Within BLYP, orthorhombic N2TiW [No. 25] is found to have an E_f of -0.9 eV atom⁻¹. trigonal CIn2S [No. 156] ((0001) in-plane biaxial strain of +2%, no out-of-plane cell relaxation) was studied in PBEsol+D3(BJ), where its E_strain equals 9.882 meV atom⁻¹ and its mean in-plane normal stress in the tension-positive convention equals 3.776 GPa.